DFT results

| Compound | Space group | Functional | Result |
|---|---|---|---|
| (11-20) Mg4Zn2As2Te3 surface | R-3m | r2SCAN+rVV10 | surface energy 0.66 J/m² |
| TaSi4N7 | F-43m | HSE06 | calculated least direct gap 3.03 eV; calculated band gap with spin-orbit coupling 2.93 eV; density 4.81 g/cm³; energy above competing phases 191 meV/atom |
| Pd5Pt4Bi | I4/mmm | r2SCAN | formation energy -0.10 eV per atom |
| AgIn3As2Se2 | P-4m2 | HSE06 | calculated band gap 0.49 eV |